Crystal	Case	Theory	Remark	Result
H2* → 2 H* on CO-precovered Ru(0001) (9.8 CO/nm²)	1.02 nm² cell	RPBE//rev-vdW-DF2	-	activation barrier relative to the adsorbed reactant 0.08 eV; transition-state energy relative to the separately adsorbed products 0.66 eV; apparent activation energy relative to the gas-phase reactant 0.11 eV; change in apparent activation energy relative to the clean surface, both measured from the gas phase 0.35 eV
the reaction Mo(CO)3* → Mo(CO)2* + CO* on Mo(111)	-	rev-vdW-DF2	this method missed its lab check	activation barrier relative to the adsorbed reactant 0.19 eV
surface reaction CH3NH(a) → CH3N(a) + H(a) on the Si termination of hexagonal MoSi2(10-11)	-	optB88-vdW//rev-vdW-DF2	the same calculation in rev-vdW-DF2 missed its lab check	activation barrier relative to the adsorbed reactant 1.24 eV
reaction Ti(N(CH3)2)Cl* → TiCl* + N(CH3)2* on Si-terminated C49-TiSi2(021) (axes a < c < b)	-	optB88-vdW//rev-vdW-DF2	the same calculation in rev-vdW-DF2 missed its lab check	activation barrier relative to the adsorbed reactant 0.27 eV
decomposition of surface-bound CH3I to CH3* and I* on Ru/Si-terminated CsCl-type RuSi (110)	-	rev-vdW-DF2	this method missed its lab check	activation barrier relative to the adsorbed reactant 0.87 eV; apparent activation energy relative to the gas-phase reactant 0.03 eV
the reaction CCHCO* → CHC* + CO* on Rh(211)	-	optB88-vdW//rev-vdW-DF2	the same calculation in rev-vdW-DF2 missed its lab check	activation barrier relative to the adsorbed reactant 0.42 eV
dissociation step *CHNH2 → *NH2 + *CH on the (100) facet of TiN terminated by both N and Ti	-	optB88-vdW//rev-vdW-DF2	the same calculation in rev-vdW-DF2 missed its lab check	activation barrier relative to the adsorbed reactant 0.90 eV
*IrF2 → *IrF + *F on the Al/Ir-terminated IrAl(110) facet	-	optB88-vdW//rev-vdW-DF2	the same calculation in rev-vdW-DF2 missed its lab check; the surface itself rearranges	activation barrier relative to the adsorbed reactant 0.43 eV
SiBr3CH3(a) → SiBr3(a) + CH3(a) on the tungsten (110) surface	-	optB88-vdW//rev-vdW-DF2	the same calculation in rev-vdW-DF2 missed its lab check; the path may rise further; only an estimate, as no saddle converged; further bonds break past the saddle	activation barrier relative to the adsorbed reactant 0.11 eV; apparent activation energy relative to the gas-phase reactant -0.84 eV
PF* dissociation to F* and P* on the Al/Co-terminated CoAl(110) surface	-	rev-vdW-DF2	this method missed its lab check; the saddle is mainly another motion than the bond's breaking	activation barrier relative to the adsorbed reactant 0.16 eV
CH3C(CH2)CH3(ad) → CH3C(CH2)CH2(ad) + H(ad) on β-Mo2N(001) (Mo/N-terminated)	-	RPBE//rev-vdW-DF2	-	activation barrier relative to the adsorbed reactant 0.54 eV; apparent activation energy relative to the gas-phase reactant 0.42 eV
reaction Ni(Me-amd)* → Ni(CH3NC(CH3)NCH2)* + H* on Ni/Si-terminated NiSi(111)	Me-amd: N,N'-dimethylacetamidinate	optB88-vdW//rev-vdW-DF2	the same calculation in rev-vdW-DF2 missed its lab check; the barrier may be too low, as DFT didn't follow the whole path	activation barrier relative to the adsorbed reactant 1.43 eV
reaction Co(acac)* → Co(CH3C(O)CHC(CH2)O)* + H* on Co/Si-terminated CoSi(100)	acac: acetylacetonate	r²SCAN+rVV10//rev-vdW-DF2	the same calculation in rev-vdW-DF2 missed its lab check; the energy of spin polarization is rev-vdW-DF2's; the slab's lower magnetic state isn't used	activation barrier relative to the adsorbed reactant 0.76 eV
the reaction Ta(NH)Br3* → Ta(NH)Br2* + Br* on N-terminated ε-TaN(10-11)	-	RPBE//rev-vdW-DF2	-	activation barrier relative to the adsorbed reactant 0.11 eV
Al(CH3CH(CH3)O)I* decomposition to Al(CH3CH(CH3)O)* + I* on the aluminum-terminated (110) surface of Al3Ti	-	rev-vdW-DF2	this method missed its lab check; the top lies below the separated reactants or products	activation barrier relative to the adsorbed reactant 0.69 eV
AlCl2I* dissociation to AlClI* + Cl* on the (110) face of the γ phase of TiAl, Al-terminated	-	rev-vdW-DF2	this method missed its lab check	activation barrier relative to the adsorbed reactant 0.18 eV; apparent activation energy relative to the gas-phase reactant -1.94 eV
the reaction cyclo[C(CH2CH3)CH2CH2CH2CH2]* → cyclo[C(CH2CH3)CH2CH2CH2CH]* + H* on Co(0001)	-	RPBE//rev-vdW-DF2	-	activation barrier relative to the adsorbed reactant 0.46 eV
CNH(ads) → CN(ads) + H(ads) on Al-terminated RuAl(100)	-	rev-vdW-DF2	this method missed its lab check; a much lower path may exist	activation barrier relative to the adsorbed reactant 1.39 eV
SiH3I(ads) → SiH2I(ads) + H(ads) on Si-terminated PtSi(011) (axes b < a < c)	-	r²SCAN+rVV10//rev-vdW-DF2	the same calculation in rev-vdW-DF2 missed its lab check	activation barrier relative to the adsorbed reactant 0.38 eV; apparent activation energy relative to the gas-phase reactant -0.16 eV
*W(CO)2 → *W(CO) + *CO on the Si-terminated (112) facet of tetragonal-phase WSi2	-	rev-vdW-DF2	this method missed its lab check	activation barrier relative to the adsorbed reactant 1.37 eV
reaction CN* → C* + N* on Si-terminated ZrSi2(021) (axes c < a < b)	-	RPBE//rev-vdW-DF2	-	activation barrier relative to the adsorbed reactant 1.77 eV
reaction IrCp(CO)2* → Ir(CO)2* + (Cp)* on Ir(211)	-	optB88-vdW//rev-vdW-DF2	the same calculation in rev-vdW-DF2 missed its lab check; a pose with a barely broken bond is lower; the barrier may be too low, as DFT didn't follow the whole path; it probably has a faster way to split; an earlier saddle may be higher; the top lies below the separated reactants or products	activation barrier relative to the adsorbed reactant -0.04 eV
acetylacetonate-loss step Al(C5H7O2)Cl2* → AlCl2* + C5H7O2* on NiAl(110) (mixed Al/Ni termination)	acac: acetylacetonate	rev-vdW-DF2	this method missed its lab check	activation barrier relative to the adsorbed reactant 0.75 eV; apparent activation energy relative to the gas-phase reactant -0.30 eV
the reaction SiC* → C* + Si* on Si-terminated MnP-type RhSi(011) (axes b < a < c)	-	rev-vdW-DF2	this method missed its lab check; the surface itself rearranges	activation barrier relative to the adsorbed reactant 0.34 eV
the reaction C2* → 2 C* on Si-terminated NbSi2(10-12)	-	r²SCAN+rVV10//rev-vdW-DF2	the same calculation in rev-vdW-DF2 missed its lab check; the saddle has no imaginary mode on a rigid slab	activation barrier relative to the adsorbed reactant 1.54 eV
reaction Si(CH3)2(N(C(CH3)(NCH3))(CH3))* → Me-amd* + Si(CH3)2* on Cu(111)	Me-amd: N,N'-dimethylacetamidinate	RPBE//rev-vdW-DF2	-	activation barrier relative to the adsorbed reactant 0.65 eV
elementary step cyclo-C6* → open-chain C6* over Si-terminated NiSi2(111)	chain-C6: a chain of bare carbon atoms, ring-C6: a ring of bare carbon atoms	r²SCAN+rVV10//rev-vdW-DF2	the same calculation in rev-vdW-DF2 missed its lab check; the surface itself rearranges	activation barrier relative to the adsorbed reactant 0.54 eV
decomposition of Al(N(CH3)2)2Cl* to Al(N(CH3)2)Cl* and N(CH3)2* on the Al/Sc-terminated (111) surface of Al3Sc	-	optB88-vdW//rev-vdW-DF2	the same calculation in rev-vdW-DF2 missed its lab check	activation barrier relative to the adsorbed reactant 0.71 eV; apparent activation energy relative to the gas-phase reactant -1.51 eV
SiH2Br2(ads) → SiH2Br(ads) + Br(ads) on Si-terminated Mo3Si(110)	-	rev-vdW-DF2	this method missed its lab check; it probably has a faster way to split	activation barrier relative to the adsorbed reactant 0.23 eV; apparent activation energy relative to the gas-phase reactant -1.45 eV
reaction Ni(CH2CHCH2)(Cp)* → Ni(CH2CHCH)(Cp)* + H* on Ni-terminated δ-Ni2Si(100) (axes b < a < c)	-	RPBE//rev-vdW-DF2	-	activation barrier relative to the adsorbed reactant 0.53 eV; apparent activation energy relative to the gas-phase reactant -0.76 eV
reaction CpH* → (Cp)* + H* on Si-terminated IrSi(011) (axes b < a < c)	-	optB88-vdW//rev-vdW-DF2	the same calculation in rev-vdW-DF2 missed its lab check	activation barrier relative to the adsorbed reactant 1.05 eV; apparent activation energy relative to the gas-phase reactant -0.68 eV
reaction Al(Me-amd)(C2H5)2* → Al(Me-amd)(C2H5)* + C2H5* on Al-terminated θ-CuAl2(001)	Me-amd: N,N'-dimethylacetamidinate	r²SCAN+rVV10//rev-vdW-DF2	the same calculation in rev-vdW-DF2 missed its lab check; the saddle has no imaginary mode on a rigid slab	activation barrier relative to the adsorbed reactant 0.50 eV; apparent activation energy relative to the gas-phase reactant -1.50 eV